DFT results

Q: What does DFT (r2SCAN) give for interstitial S in V12Al3C8 (P63/mcm)?
A: The E_bind (single S interstitial) is -1.46 eV, the ΔV_rel(S_i) is 13.5 Å³ and the total magnetic moment of the cell with one extra S atom relative to the pristine cell is 0.00 Bohr magnetons.

Q: What does DFT (r2SCAN) give for interstitial S in monoclinic Co4Al13 (C2/m)?
A: The E_bind (single S interstitial) is -1.25 eV, the ΔV_rel(S_i) is 15.1 Å³ and the total magnetic moment of the cell with one extra S atom relative to the pristine cell is 0.00 Bohr magnetons.